hexagonal KNaSeS in P6_3mc, hexagonal by derived from HSE06 under pressure (with r²SCAN+rVV10's cells and pressures) -> magnitude of the band gap volume deformation potential (HSE06) 0.07 eV